Calculated properties

An O atom (bonded to 1 Si at 1.61 Å and 1 Ga at 1.78 Å with an angle of 140°; 2.9 Å from the defect's centre; 1.2 Å into the amorphous SiO2 from the interface) at an N vacancy (charge +1; 0.6 Å into the GaN from the interface) in a stack of SiO2 on GaN(1-100) was studied in HSE06 ΔSCF (remark: atoms' shifts narrowly missed their lab check; one small model of the interface; atoms move off their sites), where its O 1s XPS peak shift toward higher binding energy from the average position inside the amorphous SiO2 before the defect is introduced equals -0.69 eV.
An O atom (bonded to C, and to Cu of the surface; accepting an H bond from O) of intact adsorbed acetylacetone (enol) on adsorbate-free Cu(100) (coverage = 0.99/nm2) was studied in PBEsol ΔSCF on r2SCAN+rVV10 geometries (remark: not checked against measurements), where its core-level O 1s binding-energy shift (relative to O bonded to C in gaseous Hacac, after adding the adsorbate-free surface's work function) equals -1.75 eV.
Sr on La's site next to interstitial H in hexagonal La2O3 in P-3m1 (charge 0, atom: O with 1 H at 0.98 Å, 5 La at 2.72 to 2.95 Å and 1 Sr at 2.97 Å, 1.0 Å from the defect) was studied in r2SCAN ΔSCF (remark: such values missed their lab check), where its O 1s BE shift referenced to the same crystallographic site in the pristine host equals 2.83 eV, its O 1s core-level binding energy shift relative to the average over O sites in the perfect crystal equals 2.57 eV, its initial-state O 1s binding-energy shift with respect to the corresponding site in the pristine crystal equals 1.78 eV and its core-hole screening component of the oxygen 1s XPS chemical shift vs. the same crystallographic site in the defect-free crystal equals 1.05 eV.
Within HSE06 ΔSCF on r2SCAN geometries, an O atom (of a hydroxyl; neighbours Ga at 1.87 Å (which has 4 O), Ga at 1.96 Å (6 O); H at 0.976 Å; 0.98 Å from the defect) at interstitial H (charge +1; as a hydroxyl; nearest metals Ga at 2.4 Å, Ga at 2.5 Å, In at 3.0 Å, Ga at 3.2 Å and Ga at 3.3 Å) in amorphous In-Ga mixed oxide with a molar In-to-Ga ratio of 1:2 (remark: a learned potential made the glass; includes a lasting rearrangement of the glass; without the cell's charged background, about 0.2 eV higher per unit of positive charge) is found to have an O 1s BE shift vs. mean O BE of the defect-free film of 1.58 eV.
An O atom (neighbours Ga at 1.81 Å (which has 4 O), Ga at 1.88 Å (5 O), In at 2.10 Å (6 O); 3.45 Å from the defect) at an O vacancy holding one H (charge +1; as H on metal; the missing O was bonded to 3 In and 1 Ga; nearest metals In at 2.1 Å, In at 2.3 Å, In at 2.3 Å, Ga at 2.4 Å and Ga at 3.7 Å) in amorphous In-Ga-Zn oxide (In:Ga:Zn = 3:2:1) was studied in LAK ΔSCF on r2SCAN geometries (remark: not checked against measurements; a learned potential made the glass; without the cell's charged background, about 0.2 eV higher per unit of positive charge), where its O 1s BE shift vs. mean O BE of the defect-free film equals -0.83 eV.
Within LAK ΔSCF on r2SCAN geometries, the O atom (of those within 4 Å) whose 1s level changes most at an O vacancy (charge +2) in a-InGaZnO (In:Ga:Zn = 1:2:1) (remark: not checked against measurements; a learned potential made the glass; without the cell's charged background, about 0.2 eV higher per unit of positive charge; some sites aren't minima in HSE06; some sites include a lasting rearrangement of the glass) is found to have an average O 1s BE shift for the 3 sites with 2 In and 1 Ga nearest neighbors (vs. the O mean in the defect-free film) of -0.19 eV, an average O 1s BE shift for the 3 sites with 1 In and 2 Ga nearest neighbors (vs. the O mean in the defect-free film) of 0.43 eV and a ΔEB(O 1s) relative to the O average in the defect-free film (mean of the 4 sites coordinated to 1 In, 2 Ga and 1 Zn) of 0.89 eV.